## Ir4RhAl5 [P4/mmm], (110) facet, 6.3 Å film
r2SCAN meta-GGA results
work function: 5.05 eV

## ThN, (001) slab, about 13 Å thick, with Zr for the outermost Th
HISS results
work function: 2.48 eV